crystal & case & method & remark & result \\
\hline
a-SiO$_2$ (4.1 OH/nm²) & reaction O-H* + AlMe3 → O-AlMe2* + CH4 (AlMe3 = trimethylaluminium), 1.45 nm² cell & r²SCAN+rVV10 & this method missed its lab check on barriers; one patch of a glass that a learned potential made; the slab has a lower form & reaction barrier from the adsorbed state 0.24 eV; energy of the transition state with respect to the separated reactants -0.91 eV \\
β-Si3N4(0001) with 6.0 OH and 6.0 NH per nm², carrying the product of Ru(dmbd)(CO)3 → Ru(dmbd)(CO)2* + CO & reaction Ru(dmbd)(CO)2* + H2 → RuH(CO)2(dmbd·H)*, 1.50 nm² cell & HSE06-D3(BJ)//r²SCAN+rVV10 & not checked against measurements; a lower path may exist; the saddle may be that of another motion; the slab has a lower form & reaction barrier from the adsorbed state 0.86 eV; energy of the transition state with respect to the separated reactants 0.76 eV \\
Si(110) with H termination away from the reaction site & reaction NH3(g) → NH2* + H* (dissociative adsorption) at two top atoms that surface each other across a trough (bare Si and bare Si), 1.25 nm² cell & rev-vdW-DF2//r²SCAN+rVV10 & r2SCAN+rVV10 missed its lab check on barriers & energy barrier measured from the adsorbed state 0.17 eV; E$_{TS}$ − E(separated reactants) -1.50 eV; reverse reaction barrier 0.94 eV \\
bare TiN(100) & reaction SiMe2Cl2 → SiMe2Cl* + Cl* (SiMe2Cl2 = dichlorodimethylsilane), 1.16 nm² cell & RPBE//r²SCAN+rVV10 & r2SCAN+rVV10 missed its lab check on barriers; a lower path may exist & reaction barrier from the adsorbed state 0.14 eV; energy of the transition state with respect to the separated reactants 0.44 eV \\
bare Ru(0001) & reaction SiMe2(C2H4CF3)(NMe2) → C7H15F3NSi* + H* (by C-H scission; SiMe2(C2H4CF3)(NMe2) = (dimethylamino)dimethyl(3,3,3-trifluoropropyl)silane), 1.01 nm² cell & r²SCAN+rVV10 & this method missed its lab check on barriers; crowded by its periodic images & reaction barrier from the adsorbed state 0.31 eV; energy of the transition state with respect to the separated reactants -1.33 eV \\
a-HfO$_2$ with 6.7 OH/nm² & reaction O-Hf(NMe2)3* + H2O → O-Hf(NMe2)2(OH)* + HNMe2 (co-reactant's ligand exchange; following O-H* + Hf(NMe2)4 → O-Hf(NMe2)3* + HNMe2; the grafted Hf is bonded to one O and one OH of the surface), 1.19 nm² cell & HSE06-D3(BJ)//r²SCAN+rVV10 & r2SCAN+rVV10 missed its lab check on barriers; a barrierless path may exist; one patch of a glass that a learned potential made; the barrier may be largely the molecule's release from another site & energy barrier measured from the adsorbed state 0.24 eV; E$_{TS}$ − E(separated reactants) -0.54 eV; reverse barrier height with respect to the products in their adsorbed state 0.80 eV; max(E$_j$ − E$_i$) over all states i and later states j of the reaction path, including the desorbed state 0.54 eV \\
clean Si(001)-(2×1) & reaction SiH4(g) → SiH3* + H* (dissociative adsorption; SiH3 goes to the Ge atom and H to the Si atom) at neighbouring atoms of two dimers in one row (bare Si and bare Ge), 2.36 nm² cell & r²SCAN+rVV10 & this method missed its lab check on barriers; a state with two lone dangling bonds may have a lower, spin-polarized form & energy barrier measured from the adsorbed state 0.51 eV; E$_{TS}$ − E(separated reactants) 0.09 eV; reverse reaction barrier 1.91 eV; effective energy barrier (largest climb from any state to any later state on the path) 0.51 eV \\
a-InGaZnO$_4$ with 6.9 OH/nm² & etch step HF(g) → F (on 1 In) + H (on 1 O) (HF splitting its H-F bond, starting over Zn and O), 1.16 nm² cell & r²SCAN+rVV10 & not checked against measurements; one patch of a glass that a learned potential made; the surface is metastable, as it has a lower form & energy barrier from the adsorbed state 0.15 eV; E$_{TS}$ − E$_{separated}$ reactants -0.67 eV; E$_a$,rev 0.21 eV \\
amorphous-phase Ta$_2$O$_5$ & reaction Ta-O + H2 → Ta-H + H-O of one molecule with one Ta-O bond, at the bond with the lowest transition state found & rev-vdW-DF2 on r²SCAN+rVV10 geometries & barely checked against measurements; a learned potential made the glass; probably about 0.2 eV too low, to judge by coupled cluster on molecules; the search is unsure in glasses with a metal; reducing the cations instead may be far more favourable; the attacked bond doesn't fully break & activation energy E$_a$ from the lowest-energy pre-reaction state at the bond 0.70 eV \\
clean strained-Ge (001) surface (2×1, −3.0% in-plane strain) & reaction PH3(g) → PH2* + H* (dissociative adsorption) at the two atoms of one dimer (bare Ge and bare Ge), 2.41 nm² cell & HSE06-D3(BJ)//r²SCAN+rVV10 & r2SCAN+rVV10 missed its lab check on barriers & energy barrier measured from the adsorbed state 1.05 eV; E$_{TS}$ − E(separated reactants) -0.12 eV; reverse reaction barrier 1.48 eV \\
amorphous HfSiO4 & reaction Si-O + H2O → Si-OH + H-O of one molecule with one Si-O bond, at the bond with the lowest transition state found & r²SCAN+rVV10 & barely checked against measurements; a learned potential made the glass; probably about 0.2 eV too low, to judge by coupled cluster on molecules; the search is unsure in glasses with a metal; the attacked bond doesn't fully break; includes the molecule's move from another atom, where it may react more easily & activation energy E$_a$ from the lowest-energy pre-reaction state at the bond 1.37 eV \\